Simulation summary

BaAg2GeSe3S (space group Cm, #8) by r2SCAN → crystallographic density Dx 5.528 g cm⁻³, mean NN distance 2.508 Å, a 8.356 Å, unit-cell parameter b 10.04 Å, lattice parameter c 6.469 Å, angle between the a and c axes of the conventional cell 129.7 deg
La2AgCu (010) surface (space group Pmn21, #31), 7.5 Å thick film by HSE12 → work function Φ 2.4 eV
La2Ni3PtSi2Ge2 (space group I212121, #24) by r2SCAN → mean density of states in a window of roughly ±0.4 eV centred on EF 0.556 states/eV per atom, mixing energy relative to La2Ni3PtGe4 and La2Ni3PtSi4 in the P-4m2 structure 2.974 meV/atom
ScCr6Ge6 (10-11) surface (space group P6/mmm, #191), 11.5 Å thick film by r2SCAN+rVV10 → calculated bandgap 0.0 eV
K4Mg4As2BiSb (space group I4mm, #107) by HLE17 (remark: doubtful) → reciprocal of the direction-averaged inverse hole effective mass 0.671 m_e
double perovskite LiLa2RuO6 by PBEsol+DMFT (remark: not the ground state) → maximum long-time d-shell magnetic moment in the paramagnetic phase 2.320 μB, maximum equal-time d-shell moment 2.644 μB
GeAs2 (space group Pbam, #55), two-dimensional structure, 2-layer by r2SCAN+D3(BJ) → mean NN distance 2.444 Å, z_max − z_min of the atomic positions 13.54 Å, mean interlayer d-spacing 7.440 Å
CaP4 (space group P21/c, #14), neutral P-site vacancy (V_P) (4-fold site), Ca-rich case, periodic cell with 30 atoms by r2SCAN → formation energy E_f 0.9 eV
Y2Pt2In (space group P4/mbm) by WC → calculated bandgap 0.0 eV
hexagonal perovskite Ba5Ta4O15, Hf on the Ta site (Hf_Ta) (3-fold site), 1 of 4 replaced by MACE-MPA-0 (machine-learned potential) → substitution energy 0.3 eV
La4Pt (space group I4/m), neutral La vacancy, 25-atom cell, Pt-rich by HSE06 (remark: doubtful: it includes the strain energy of another functional's geometry) → formation energy E_f 0.3 eV
CoSnF6 (10-10) surface (space group R-3, #148), 7.6 Å thick film by HSE12 → electron affinity χ 5.7 eV
Au4GeO4 (space group P42/n, #86) by r2SCAN → stiffness matrix element C33 105.5 GPa, stiffness matrix element C44 11.88 GPa, polycrystalline Poisson's ratio ν (Hill average) 0.436, polycrystalline longitudinal elastic wave velocity vl 3.029 km s⁻¹
Na2CrF4 (space group P21/c, #14), Br on the F site (Br_F) (3-fold site), 1 of 16 replaced by PBEsol → calculated maximum gap around the Fermi energy 0.722 eV, calculated ε(lowest unoccupied) − ε(highest occupied) 0.722 eV
Sc2O2ClBr (space group Pmm2, #25) by r2SCAN+D3(BJ) → average volume per atom 19 Å³ per atom
In2Al4AsSb5 (space group P1, #1), Sn on the In site (Sn_In) (next to 1 As and 3 Sb), 1 of 4 replaced by r2SCAN → a 4.394 Å, unit-cell parameter b 7.266 Å, lattice parameter c 11.59 Å, average distance from the dopant site to its 4 nearest neighbors 2.843 Å, ΔV_atom/V_atom 0.785 %